First-principles data

Formula	Symmetry	Theory	Bare plasma frequency ω<sub>pl</sub> [eV]	Fermi-surface rms average of v<sub>F</sub> [×10⁵ m/s]	ρ<sub>0</sub> × λ [×10⁻¹⁶ Ω m²]	Minimum plasma frequency [eV]	Drude plasma energy (maximum over directions) [eV]	ρλ product along the best axis [×10⁻¹⁶ Ω m²]
tetragonal BiAuMg<sub>2</sub>	P4/mmm, #123	DFT-r2SCAN	8.13	13.6	10.5	7.10	8.59	9.72
monoclinic Pt<sub>4</sub>TaHf	C2/m, #12	DFT-r2SCAN	4.71	7.34	16.9	3.92	5.07	14.3
tetragonal Ni<sub>9</sub>Fe<sub>2</sub>W	P4/mmm, #123	DFT-r2SCAN	2.33	2.10	25.6	0.91	2.79	18.1
tetragonal Ru<sub>2</sub>MnTi	P4/mmm, #123	DFT-r2SCAN	3.01	2.75	18.5	2.95	3.12	17.3